Calculated properties

HSE03 predicts that the (10-10) face of MgHfN2 [R-3m] (3.7 Å film) has an electron affinity χ of 2.9 eV.
HSE06 gives the (10-10) face of thallium(I) nitrite [P3121] (11.1 Å film) an electron affinity χ of 2.8 eV.
LDA gives a two-dimensional (2D) nanosheet of ordered WS1.5Te0.5 [C2/m] (2 layers) an electron affinity χ of 3.6 eV.
HSE06 predicts that the (001) face of cubic calcium zirconium hexafluoride (8.5 Å film) has an electron affinity χ of 2.2 eV.
r2SCAN gives the (110) face of Y2V2O7 [C2/m] (10.7 Å film) an electron affinity χ of 2.8 eV.
r²SCAN+D3(BJ) predicts that a sheet of TiSnSe4 [P2/c] (1 layer) has an electron affinity χ of 5.5 eV.
BLYP gives the (110) face of Sr2OsH6 [Fm-3m] (8.0 Å film) an electron affinity χ of 2.1 eV.
HSE06 predicts that the (100) face of SrB2C2 [P4/mbm] (13.5 Å film) has an electron affinity χ of 3.9 eV.
HSE06 predicts that the (010) face of KGeF2Cl [P21/m] (11.7 Å film) has an electron affinity χ of 2.0 eV.
HSE06 predicts that the (001) face of Na2ThAg2Se4 [C2/m] (13.9 Å film) has an electron affinity χ of 2.3 eV.
PBEsol gives the (010) face of CsRbTlSb [Imm2] (6.2 Å film) an electron affinity χ of 1.1 eV.
HSEsol predicts that the (110) face of SnGe2 [Imma] (11.9 Å film, hydrogen-capped) (remark: doubtful: this k-mesh is coarse for a metal) has an electron affinity χ of 3.6 eV.